Computed values

When a Zn atom (bonded to 4 O at 1.92 to 2.07 Å; 2.4 Å from the defect's centre; 6.1 Å into the amorphous InGaZnO4 from the interface) at an O vacancy with added H (charge +3; 6.3 Å into the amorphous InGaZnO4 from the interface) in a stack of amorphous SiO2 on amorphous InGaZnO4 is calculated with r2SCAN ΔSCF on HSE06 geometries (remark: atoms' shifts narrowly missed their lab check; one small model of the interface; includes a wider rearrangement of the stack; atoms move off their sites; the passivant doesn't stay bonded at the defect), the core-level Zn 2p binding-energy shift (relative to the mean line inside the amorphous InGaZnO4 without the defect) is 0.60 eV.
When a Zn atom (neighbours O at 1.92, 1.95, 1.99 and 2.04 Å; nearest metal Zn at 2.92 Å) in non-crystalline In–Ga–Zn oxide with [In]:[Ga]:[Zn] = 2:1:2 (undefected host, quenched structure no. 2) is calculated with r2SCAN ΔSCF (remark: not checked against measurements; a learned potential made the glass), the core-level Zn 2p binding-energy shift (relative to its element's mean in the defect-free film) is -0.18 eV.
When a Zn atom (neighbours O at 1.88, 1.99 and 2.03 Å; H at 1.63 Å; nearest metal Zn at 2.65 Å; 1.63 Å from the defect) at an O vacancy holding one H (charge +1; as H on metal; the missing O was bonded to 4 Zn; nearest metals Zn at 1.7 Å, Zn at 2.1 Å, Zn at 2.7 Å, Zn at 2.7 Å and Ga at 3.2 Å) in a-GaZnO (Ga:Zn = 1:5) is calculated with LAK ΔSCF on r2SCAN geometries (remark: not checked against measurements; a learned potential made the glass; without the cell's charged background, about 0.2 eV higher per unit of positive charge), the core-level Zn 2p binding-energy shift (relative to its element's mean in the defect-free film) is 0.10 eV.
When a Zn atom (neighbours O at 1.81, 1.91 and 1.94 Å; nearest metal Zn at 2.97 Å; 2.58 Å from the defect) at interstitial H (charge +1; as a hydroxyl; nearest metals Ga at 2.5 Å, Ga at 2.5 Å, Zn at 2.6 Å, In at 2.9 Å and In at 3.2 Å) in low-density amorphous InGaZnO4 (4.75 g/cm³) is calculated with r2SCAN ΔSCF (remark: not checked against measurements; a learned potential made the glass; the structure isn't a minimum in HSE06; without the cell's charged background, about 0.2 eV higher per unit of positive charge), the core-level Zn 2p binding-energy shift (relative to its element's mean in the defect-free film) is 0.59 eV.